formula & symmetry & case & functional & remark & result \\
\hline
baddeleyite-type HfO$_{2}$ & - & W replacing Hf, net spin 2 μB at charge 0 and 3 μB at charge -1 & HSE06 & from an extrapolated curve; such barriers missed their lab check, and real ones can be far lower & electron capture barrier E$_{b}$ (classical, CCD, initial charge state q = 0) 0.07 eV; Marcus barrier for electron capture in charge state 0 0.06 eV \\
wurtzite GaN & P63mc & Ca on Ga's site, net spin 1 μB at charge 0 and 0 μB at charge -1 & HSE06 & such barriers missed their lab check, and real ones can be far lower & electron capture barrier E$_{b}$ (classical, CCD, initial charge state q = 0) 1.63 eV \\